Computed values

With HSE06 ΔSCF on r2SCAN+rVV10 geometries, we obtain for a surface O atom (bonded to 2 H and Zn; donating 2 H bonds to O; 0.6 Å above the adsorbate-free surface's top heavy atom) beside intact adsorbed hexafluoroacetylacetone (enol) on hydroxyl-covered wurtzite-type ZnO(0001) bearing 5.6 bridge-bonded OH groups per square nanometer (surface coverage 0.92 nm⁻²) (remark: its lab check passed, but had no case like this; the slab has an unscreened polarization field; the slab's own field lowers the top's lines by roughly 0.2 eV against the substrate's; a bond of the surface opens) an O 1s binding energy (referenced to the vacuum level of the adsorbate-free surface, calibrated to one measured line) of 535.74 eV and a ΔBE(O 1s) vs. the substrate peak of 2.63 eV.
With harmonic transition-state theory on r2SCAN+rVV10//rev-vdW-DF2, we obtain for the reaction Rh(CH2CHCHCH2)(Cp)* → Rh(cyclo[CCHCHCHCH])(CH2CHCHCH2)* + H* on Rh(211) precovered with 7.9 NH per nm² (slab cell with a surface area of 1.78 nm²) (remark: the same calculation in rev-vdW-DF2 missed its lab check on clean surfaces' barriers; the slab's lower magnetic state isn't used; may be too fast, as any rise to the separated fragments isn't counted) a base-10 logarithm of the forward reaction rate constant in s⁻¹ at 200 °C of 8.4, a base-10 logarithm of the forward reaction rate constant in s⁻¹ at 300 °C of 8.9, a base-10 logarithm of the forward reaction rate constant in s⁻¹ at 400 °C of 9.3 and a log10 γ (reaction probability per gas-phase collision with the surface, no blocking by the layer, 300 °C) of 0.0.
Calculations on a (V_O + 2H) defect near the interface of HfO2 with the GaN(0001) substrate (0.8 Å into amorphous HfO2 from interface 1 (Ga face, (0001), of GaN)) with TASK (remark: one site in one model; the passivant doesn't stay bonded at the defect; includes a wider rearrangement of the stack; the same calculation in HSE06 missed its lab check) yield a Fermi level position above the GaN VBM where the stable charge state changes between +4 and +2 of 0.66 eV.
Calculations on 2H-WSe2 (space group P63/mmc) doped with 2.0×10²¹ cm⁻³ bromine occupying 6.25% of the selenium sites (layered crystal in bulk form, ordered neutral dopants, lattice vectors from the r2SCAN+rVV10-relaxed undoped crystal) with r2SCAN on r2SCAN+rVV10 geometries (remark: the same calculation in HSE06 missed its lab check) yield a relative change in optical effective mass due to spin-orbit coupling for the undoped host with rigid bands at the same electron density of 14 %.
With HISS, we obtain for a vacancy on a Se site near the interface of amorphous Al2O3 on monolayer WSe2 (interface 2, 1.5 Å into the single-layer WSe2, bonded to 3 W) (remark: one site in one model; not converged with the cell's size; the same calculation in HSE06 missed its lab check) a U_eff = E(q+1) + E(q−1) − 2E(q) at q = -1 of 0.71 eV.
Calculations on Ge replacing Al neighboring Ge replacing Al (GeAl–GeAl) in corundum (Al2O3) (charge +1, spin 1/2, about C3 symmetry, nucleus: Ge with 6 O at 1.87 to 1.94 Å, part of the defect, 2.84 Å from the atom with the most spin) with HSE06 hybrid DFT (remark: this charge is never the stable one; the isotropic part lacks core polarization) yield an isotropic component of the germanium-73 hyperfine tensor of 0.24 MHz and an anisotropic ⁷³Ge hyperfine coupling constant b (A∥ = a + 2b) of -0.13 MHz.
Calculations on Ti substituting for Sc at the coincidence interface of Al3Sc(111) with N-terminated wurtzite AlN(000-1) (1.16 nm² of interface per solute atom, surface cell ratio 4:13, relative rotation 13.9°, residual AlN strain 3.2% / 3.2%) with RPBE (remark: not checked against measurements; an idealized interface, with no sites tried inside the AlN) yield a lowest segregation energy, referenced to a substitutional site in bulk Al3Sc (negative values favour segregation) of 0.05 eV.
Calculations on near-interface H interstitial in Al2O3/Ge(001) (0.2 Å into the Ge from interface 1, the upper (001) face of Ge against Al2O3, bonded to 1 O at charge +1, bonded to 1 Ge at charge -1) with TASK (remark: one site in one model; not converged with the cell's size; its depth differs with its charge; the same calculation in HSE06 missed its lab check) yield a U_eff = E(q+1) + E(q−1) − 2E(q) at q = 0 of -1.40 eV.
With harmonic transition-state theory on RPBE//rev-vdW-DF2, we obtain for the reaction CH2C(CH2)NCH* → CH2C(CH2)N* + CH* on Ni/Si-terminated NiSi(010) (axes b < a < c) (remark: the saddle has no imaginary mode on a rigid slab) a base-10 logarithm of the forward reaction rate constant in s⁻¹ at 200 °C of 3.0, a base-10 logarithm of the forward reaction rate constant in s⁻¹ at 300 °C of 4.8, a base-10 logarithm of the forward reaction rate constant in s⁻¹ at 400 °C of 6.1 and a log10 of the backward rate constant in site⁻¹ s⁻¹ at 300 °C and unit coverages of -1.3.
With optB88-vdW//rev-vdW-DF2, we obtain for SiH3Cl adsorbate on CoSi2(111) (Si termination) precovered with diisopropylacetamidinate at 1.3 nm⁻² (1.49 nm² cell, iPr-amd: N,N'-diisopropylacetamidinate) (remark: the same calculation in rev-vdW-DF2 missed its lab check on clean surfaces; the clean surface's cell may differ in width) a change in E_ads with respect to the pristine surface (positive = less strongly bound) of -0.13 eV.
With r2SCAN meta-GGA, we obtain for an O atom (bonded to 1 Ga and 3 Zn; 2.92 Å from the defect) at an O vacancy (charge +2; the missing O was bonded to 2 Ga and 1 Zn; nearest metals Zn at 2.1 Å, Ga at 2.4 Å, Zn at 2.9 Å, Ga at 2.9 Å and In at 3.1 Å) in amorphous form of InGaZnO4 (remark: such values missed their lab check; a learned potential made the glass) a nuclear quadrupole coupling constant C_Q of ¹⁷O of -1.53 MHz and a η (EFG) of 0.51.
With PBEsol on HSE06 geometries, we obtain for Be replacing Al neighboring Zr replacing Al (BeAl–ZrAl) in w-AlN (charge +1, spin 1/2, about C1 symmetry, nucleus: Al with 4 N at 1.87 to 1.90 Å, 1.89 Å from the atom with the most spin, the higher in isotropic coupling's size of 2 such) (remark: the isotropic part lacks core polarization) an a_iso(²⁷Al) of -21.9 MHz and a b(²⁷Al) = (A_∥ − A_iso)/2 of 0.76 MHz.